First-principles data

Task: estimate the HSE06 result for a neutral H interstitial defect (H_i) in Mg9InSn2 in P4/mmm, #123 (24-atom cell) (remark: doubtful).
Answer: D(E) averaged from about 0.4 eV below to about 0.4 eV above EF 0.294 states/eV per atom

Q: What does r2SCAN give for vanadium substituting for Mo in Ta5Mo in P-3m1, #164 (1 in 6)?
A: The D(E) averaged from about 0.4 eV below to about 0.4 eV above EF is 1.125 states/eV per atom.

Q: What does HSE06 give for TaMoC2 in P3, #143?
A: The D(E) averaged from about 0.4 eV below to about 0.4 eV above EF is 0.230 states/eV per atom.

Task: estimate the PBEsol result for La2Cu3Pd3Al in P1, #1.
Answer: D(E) averaged from about 0.4 eV below to about 0.4 eV above EF 0.501 states/eV per atom

Q: What does PBEsol give for Y4SiGeS2 in I-4m2, #119?
A: The D(E) averaged from about 0.4 eV below to about 0.4 eV above EF is 0.277 states/eV per atom.

Task: estimate the r2SCAN result for La2Pt3Zn4In in P-4m2.
Answer: D(E) averaged from about 0.4 eV below to about 0.4 eV above EF 0.527 states/eV per atom

Q: What does r²SCAN-L give for Ru substituting for In (RuIn) in B2 RhIn (1 in 16) (remark: doubtful: the run may have ended in a false, metastable or unconverged electronic or spin state)?
A: The D(E) averaged from about 0.4 eV below to about 0.4 eV above EF is 0.635 states/eV per atom, the net spin magnetic moment per cell is 0.001 μ_B and the largest atomic spin magnetic moment is 0.001 μ_B.

Task: estimate the r2SCAN result for Ge3Si6C in Imm2, #44.
Answer: D(E) averaged from about 0.4 eV below to about 0.4 eV above EF 0.051 states/eV per atom

Task: estimate the r²SCAN+SOC result for La2Au3 in I4/mmm, #139.
Answer: D(E) averaged from about 0.4 eV below to about 0.4 eV above EF 0.582 states/eV per atom

Task: estimate the PBEsol result for a neutral Sn vacancy (VSn) (site 2 of 2) in SnGe3 in R3m, #160 (32-atom cell).
Answer: D(E) averaged from about 0.4 eV below to about 0.4 eV above EF 0.265 states/eV per atom

Q: What does optB88-vdW give for Nb substituting for In (NbIn) (site 1 of 2) in In3Te4 in R-3m, #166 (1 in 12)?
A: The D(E) averaged from about 0.4 eV below to about 0.4 eV above EF is 0.445 states/eV per atom.

Task: estimate the PBEsol result for Li substituting for Ga (LiGa) in Mn2CoGa in F-43m, #216 (1 in 8) (remark: doubtful).
Answer: D(E) averaged from about 0.4 eV below to about 0.4 eV above EF 0.642 states/eV per atom, spin polarization ratio near the Fermi energy 59.75 %, net spin magnetic moment per cell 14.46 μ_B and largest atomic spin magnetic moment 2.792 μ_B

Task: estimate the PBEsol result for Nb substituting for Mo (NbMo) in MoIr3 in P6_3/mmc, #194 (25% Nb).
Answer: D(E) averaged from about 0.4 eV below to about 0.4 eV above EF 0.555 states/eV per atom

Task: estimate the r²SCAN+SOC result for a neutral Pd vacancy (next to 9 Pd and 3 Rh) in RhPd4 in R-3m (35-atom cell).
Answer: D(E) averaged from about 0.4 eV below to about 0.4 eV above EF 1.576 states/eV per atom

Task: estimate the r²SCAN+SOC result for a neutral Rh vacancy (VRh) in Sr6RhPt in P-31c, #163 (32-atom cell).
Answer: D(E) averaged from about 0.4 eV below to about 0.4 eV above EF 0.655 states/eV per atom

Q: What does SOGGA11 give for a neutral Cu interstitial defect (Cu_i) in Au2SnSb2 in R-3m, #166 (35-atom cell)?
A: The D(E) averaged from about 0.4 eV below to about 0.4 eV above EF is 0.464 states/eV per atom.